First-principles data

amorphous indium gallium zinc oxide with an atomic ratio of In:Ga:Zn = 1:4:1, Ga atom (bonded to 4 O; 3.54 Å from the defect) at an O vacancy holding two H (charge 0; as two H on metals; the missing O was bonded to 2 Ga and 1 Zn; nearest metals Ga at 1.8 Å, Ga at 2.4 Å, Zn at 2.6 Å, Ga at 3.0 Å and Ga at 3.6 Å)
functional: HSE06 on r2SCAN geometries
remark: such values missed their lab check; a learned potential made the glass; includes a lasting rearrangement of the glass
quadrupole coupling C_Q of ⁷¹Ga: 20.8 MHz

first transition state of Ge-O bond breaking in the aqueous etching of GeO₂ by H₃PO₄ (modeled with the Ge(OGeH₃)₂(OH)-OGeH₃ cluster), 3 further explicit waters, etchant at 1 mol/L, associative path; at this point: Ge-O forms
functional: ωB97M-V/SMD//B3LYP-D4
Ge-O Wiberg bond order (bond to the leaving group): 0.69
intrinsic atomic orbital charge on the central Ge: 1.71 e
intrinsic atomic orbital charge on the leaving O: -0.88 e
Ge-O Wiberg bond order (forming bond): 0.18

Ta2N (P-3m1), free-standing 1.24 nm thick (10-10) film, 14 atomic layers, both faces Ta-terminated and cut 0.89 Å above the next Ta layer, 300 K, current along [1-210]
functional: r2SCAN
remark: not checked against measurements; magnetic here, unlike the bulk, perhaps spuriously; functionals differ widely on its moments
ballistic conductance per width (Fermi level shifted by -0.2 eV): 7.77 G₀/nm
ballistic conductance per width (Fermi level shifted by -0.1 eV): 7.95 G₀/nm
ballistic conductance per width (Fermi level shifted by +0.1 eV): 9.24 G₀/nm
ballistic conductance per width (Fermi level shifted by +0.2 eV): 9.75 G₀/nm

the reaction MoOF4* → MoOF3* + F* on Mo(110) precovered with 10.7 CO per nm², 1.12 nm² cell
functional: harmonic transition-state theory on rev-vdW-DF2
remark: this method missed its lab check on clean surfaces' barriers; any barrier to entering the layer is left out; may be too fast, as any rise to the separated fragments isn't counted
log10 of the reaction probability per collision from the gas (300 °C, if the layer doesn't block it): -0.8

an isolated pair of neutral Re and Ir atoms, lowest electronic state found, relative to the separate atoms
functional: scalar-relativistic CCSD(T)
remark: not checked against measurements; lacks spin-orbit coupling, which matters here; less sure, as one determinant describes the pair poorly
interaction energy (1.3 Å apart): 64.48 eV
interaction energy (2 Å apart): -2.348 eV

fragmentation of surface-bound Al(C₂H₅)₃ into Al(C₂H₅)₂ and C₂H₅ adsorbates on Al-terminated RuAl(100) after preadsorption of 5.6 × 10¹⁴ Cl atoms/cm², slab area 1.07 × 10⁻¹⁴ cm² per cell
functional: optB88-vdW//rev-vdW-DF2
remark: the same calculation in rev-vdW-DF2 missed its lab check on clean surfaces' barriers; the search may have missed a lower arrangement of the layer; it binds differently on the clean surface
energy of the transition state less that on the clean surface, both relative to the gas: -0.72 eV

bare NiAl(110), ordered monolayer of the alkyne C10H18 (R-C≡CH → RCC* + ½ H2, R = octyl), 3.46 molecules per nm², 2 per cell
functional: r2SCAN+rVV10 on rev-vdW-DF2 geometries
remark: this kind of calculation missed its lab check; such changes were mostly too negative
change in work function on coating: -1.51 eV

monoclinic hafnium dioxide (P2₁/c), (C_O + La_Hf) complex, 3-coordinate O site, mean O–Hf bond length 2.08 Å, spin-only moments 2 μB (charge +1) and 1 μB (charge 0), charge 0 in a higher-lying local minimum
functional: HSE06
remark: it has rearranged away from the named sites; one charge is never the lowest (negative U); the host also self-traps holes; such barriers missed their lab check, and real ones can be far lower
classical capture barrier from the configuration-coordinate curves (hole capture at charge 0): 0.71 eV
Marcus capture barrier (hole capture at charge 0): 0.77 eV

amorphous indium gallium zinc oxide with an atomic ratio of In:Ga:Zn = 1:1:4, O atom (neighbours Ga at 1.84 Å (which has 4 O), Zn at 1.95 Å (4 O), Zn at 1.98 Å (5 O), Zn at 2.29 Å (4 O); 3.01 Å from the defect) at interstitial H (charge -1; as H on metal; nearest metals Zn at 1.6 Å, Zn at 1.7 Å, In at 2.9 Å, In at 2.9 Å and Zn at 3.0 Å)
functional: HSE06 ΔSCF on r2SCAN geometries
remark: not checked against measurements; a learned potential made the glass; usually not the lowest form at this charge; without the cell's charged background, about 0.2 eV higher per unit of positive charge
core-level O 1s binding-energy shift (relative to its element's mean in the defect-free film): 0.30 eV

reaction Rh(EtCp)(chd)* → Rh(cyclo[CH2CHCHCHCHCH])(EtCp)* + H* on Rh(211) precovered with 1.1 (EtCp) per nm², 1.78 nm² cell, chd: 1,3-cyclohexadiene
functional: r2SCAN+rVV10//rev-vdW-DF2
remark: the same calculation in rev-vdW-DF2 missed its lab check on clean surfaces' barriers; an adsorbate's ring lies on the surface, and has nearly left its metal; the slab's lower magnetic state isn't used
activation barrier from the adsorbed reactant: 0.59 eV

ordered Hf₀.₅Zr₀.₅O₂ (Pc), (Mg_Hf + Ta_Hf) complex, polar orthorhombic phase, Hf and Zr in alternate (001) planes, charge 0, spin 1/2, about C1 symmetry, nucleus: O with 1 Mg at 2.10 Å, 1 Hf at 2.27 Å and 1 Zr at 2.28 Å, with the most spin
functional: HSE06
net p spin on the atom (in its PAW sphere): 0.693 electrons

elemental silicon (Si) (Fd-3m), decohesion at a (111) layer of phosphorus atoms substituting for silicon, 3.9 P atoms/nm² (1 per 2 primitive surface cells), charge-neutral supercell, cleaved between atomic layers 2.36 Å apart
functional: r2SCAN+rVV10 on r2SCAN geometries
remark: not checked against measurements; may depend on the slab's thickness; less certain, as the guest may lift the face's reconstruction
change in the relaxed work of separation per P atom (its segregation energy from the crystal to the new surface, negative if it embrittles): -1.50 eV
relative change in the relaxed work of separation (from the pure crystal's): -28.3 %
relaxed work of separation (both faces together): 2.36 J/m²